monoclinic Cu<sub>6</sub>La
functional: DFT-r2SCAN
spectral width of the hyperbolic regime: 0.00 eV
avg. Im ε<sub>inter</sub> for λ from 800 to 2500 nm: 52

YSc2S (R3m)
functional: DFT-r2SCAN
spectral width of the hyperbolic regime: 0.00 eV
avg. Im ε<sub>inter</sub> for λ from 800 to 2500 nm: 31

Pt4GaSb (P4/mmm)
functional: DFT-r2SCAN
spectral width of the hyperbolic regime: 0.00 eV
avg. Im ε<sub>inter</sub> for λ from 800 to 2500 nm: 20

tetragonal Rh<sub>3</sub>MgSr<sub>2</sub>As<sub>4</sub> (P-4m2)
functional: DFT-r2SCAN
spectral width of the hyperbolic regime: 0.00 eV
avg. Im ε<sub>inter</sub> for λ from 800 to 2500 nm: 29